Calculated properties

Compound	Space group	Case	Functional	Remark	Result
SiH2(NEt2)2 adsorbed on bare TiN(111), ending in Ti	-	not dissociated, surface concentration 0.68E14 cm-2	vdW-DF2	at best metastable, as a reacted form is lower in r2SCAN+rVV10	shortest Si-Ti bond length between adsorbate and surface 2.59 Å
H2O2(ads) → OOH(ads) + H(ads) on Rh(111) at a CO precoverage of 9.9 nm⁻²	-	cell cross-section 1.01 nm^2	RPBE//rev-vdW-DF2	the clean surface's value is doubtful	transition-state destabilization relative to the clean surface, both energies referenced to the gas (positive = less stable) 0.95 eV
SiO2/Si(001)	-	In on Si's site with added H (charge 0; 3.2 Å into the Si from the interface; nearest its centre are H at 1.0 Å, In at 1.0 Å and Si at 2.3 Å) in a stack	PBEsol on HSE06 geometries	atoms' shifts narrowly missed their lab check; one small model of the interface	defect-induced initial-state ΔE_B(Si 2p) for one atom at a distance of 2.3 Å from the defect center 0.19 eV; defect-induced initial-state ΔE_B(Si 2p) for one atom at a distance of 2.7 Å from the defect center -0.28 eV; defect-induced initial-state ΔE_B(Si 2p) for one atom at a distance of 2.8 Å from the defect center -0.22 eV; defect-induced initial-state ΔE_B(Si 2p) for one atom at a distance of 3.1 Å from the defect center -0.27 eV; defect-induced initial-state ΔE_B(O 1s) for one atom at a distance of 3.2 Å from the defect center 0.03 eV; initial-state contribution to the defect-induced Si 2p binding-energy shift ΔE_B, averaged over 2 atoms at a distance of 3.5 Å from the defect center 0.01 eV
non-crystalline Ga2O3	-	Ga atom (bonded to 4 O at 1.78 to 1.94 Å), non-defective cell, melt-quench realization 5	HSE06 on r2SCAN geometries	such values missed their lab check; a learned potential made the glass; the sign means little, as η is near 1	⁷¹Ga quadrupolar coupling constant C_Q -28.0 MHz
acetic acid adsorbed on Ge(111), with one H on each top Ge atom	-	coverage 0.80 per nm², intact	HSE06-D3//r2SCAN+rVV10	not checked against measurements	E_ad (negative values indicate attraction to the surface) -0.27 eV
the reaction TiF4* → TiF3* + F* on Al-terminated γ-TiAl(110) precovered with 6.6 C2H5 per nm²	-	1.37 nm² cell	harmonic transition-state theory on RPBE//rev-vdW-DF2	the surface itself rearranges; the layer rearranges into a higher form than its reference, and a lower one may exist; may include a further rebuilding of the surface; may be too fast, as any rise to the separated fragments isn't counted; the reactant is unbound in this method, so this means little	log10 of the forward rate constant in s⁻¹ at 200 °C 12.3; log10 of the forward rate constant in s⁻¹ at 300 °C 12.4; log10 of the forward rate constant in s⁻¹ at 400 °C 12.5
the reactant complex of the gas-phase ligand exchange WOF4 + SiH2I2 → WOF3I + SiH2FI	-	singlet	ωB97X-D3(BJ)	-	r(Si–F) for the bond made in the reaction 3.00 Å; Mayer bond order (MBO) of the Si–F bond created during the reaction 0.02
monoclinic HfO2	-	complex formed by La incorporated on the Hf sublattice and Sn incorporated on the Hf sublattice, charge 0, spin 1/2, about C1 symmetry, nucleus: O with 3 Hf at 2.05 to 2.12 Å, 2.7 Å from the atom with the most spin	r2SCAN on HSE06 geometries	in a test radical the isotropic part was over 25% off the all-electron value	isotropic part of the ¹⁷O hyperfine tensor -6.82 MHz; anisotropic part b of the ¹⁷O hyperfine interaction (A∥ = a_iso + 2b) -5.48 MHz
inverse spinel Zn2SnO4	P4122	Ru incorporated on the Sn sublattice	r2SCAN with HSE06 band edges	-	zero-phonon line energy E_ZPL for capture of a hole by the defect with charge 0 2.04 eV; relaxation energy for hole capture in charge state 0 0.65 eV; average phonon energy ⟨ħω⟩ for hole trapping at a defect of charge 0 66 meV; Huang–Rhys factor S (lower bound, hole capture, q = 0) 9.8; classical nonradiative hole-trapping barrier (defect charge 0 before capture) 0.75 eV; emission FWHM at 300 K for hole capture in charge state 0 0.53 eV
the gas-phase abstraction TiCl4 + GeH3 → TiCl3 + GeH3Cl	-	-	ωB97X-D3(BJ)	-	ΔS_r(T = 298 K, P = 1 bar) 17.2 J/(mol K); change in zero-point energy on reaction 6.4 kJ/mol
hydroxylated anatase TiO2(001), with 4.7 terminal OH per nm²	-	C atom (in C8H19O3Ti; bonded to 3 H and C; one of 6 alike) of the adsorbed product of the step O-Ti(OtBu)3* + H2O → O-Ti(OH)(OtBu)2* + tBuOH (earlier: Ti(OtBu)4 binds at O-H and loses OtBu as tBuOH), coverage 0.78 per nm²	PBEsol ΔSCF on r2SCAN+rVV10 geometries	its lab check passed, but had no case like this; the real surface's full reconstruction is left out; the product may have lower forms	C 1s core ionization energy (relative to the vacuum level of the surface with no adsorbate, calibrated using one experimental peak) 290.11 eV
gaseous NbC13H31O5 in the saturated vapor over solid Nb2(OiPr)8(OMe)2	-	molecular crystal, space group P-1, 1 formula unit per primitive cell, hypothetical packing copied from the Ta analogue	rev-vdW-DF2	this method missed its lab check on differences between like compounds; melting and decomposition are ignored; this method overstates metal-organics' vapor pressures, on average over tenfold; a very soft mode may overstate the entropy and pressure; this functional's sublimation energies depend on the pseudopotentials	mole fraction at the temperature giving a vapor pressure of 1 Torr 1
a bilayer of GaSe-type Ga2SSe (S-Ga-Ga-Se from the bottom) on HfS2 with its upper layer shifted 7/12 of the cell's long diagonal from AbC CbbC stacking	-	sites lettered from the bottom, anions in capitals, strained to a common lattice, AbC AccA is at 1/3	r2SCAN+rVV10	not checked against measurements	energy relative to AbC AccA stacking 15.35 meV per unit cell; perpendicular distance between facing atomic planes of neighbouring layers 3.202 Å; potential step (top vacuum minus bottom vacuum) 207.7 mV
P substituting for Co at the coincidence interface of Si-terminated CoSi2(111) with N-terminated wurtzite AlN(000-1)	-	one solute atom per 1.10 nm², matched at 9:13 surface cells, rotated by 13.9°, AlN strained by 0.7% and 0.7%	DFT (r2SCAN)	not checked against measurements; an idealized interface, with no sites tried inside the AlN; the conductor would break within itself first	bulk-to-free-surface segregation energy of a substitutional solute, bulk CoSi2 to CoSi2 fracture surface (negative ⇒ segregation favoured) -1.78 eV
α-cristobalite SiO2(101) with 4.9 Q³ silanols/nm²	-	C atom (in C6H17N3Zr; bonded to 3 H and N; one of 5 alike) of the adsorbed product of the step O-Zr(NMe2)3* + H → O-Zr(NMe2)2(NMeCH2)* + H2 (earlier: Zr(NMe2)4 binds at O-H and loses NMe2 as HNMe2), adsorbed at an areal density of 0.61/nm²	r2SCAN+rVV10	the product may have lower forms	minimum C–H bond length 1.09 Å; length of the longest carbon–hydrogen bond 1.10 Å; r(C-N) 1.46 Å; height relative to the topmost heavy atom of the surface before adsorption 1.9 Å
amorphous gallium-zinc oxide (2:1 Ga:Zn)	-	O atom (bonded to 3 Ga; 2.95 Å from the defect) at interstitial H (charge -1; as H on metal; nearest metals Ga at 1.5 Å, Zn at 2.4 Å, Ga at 2.5 Å, Ga at 2.9 Å and Ga at 3.3 Å)	LAK on r2SCAN geometries	such values missed their lab check; a learned potential made the glass; usually not the lowest form at this charge	electric quadrupole coupling constant C_Q of the O-17 nucleus 3.99 MHz